We ran HSEsol on Ru3Co3Ni in I4mm (-4.5% biaxial strain in the (001) plane) and found that its density of states within about 0.2 eV of the Fermi level is 0.485 states/eV per atom and its largest spin moment on one atom is 2.113 μB.